Calculated properties

Hg2 Sb2 Zn1 in P3m1, no. 156 / r2SCAN meta-GGA / lattice constant a: 4.384 Å / lattice constant c: 7.854 Å / density: 9.022 g/cm³ / mean distance to the nearest neighbour: 2.870 Å / shortest distance from Sb to its first shell of neighbours: 2.769 Å / longest distance from Sb to its first shell of neighbours: 3.145 Å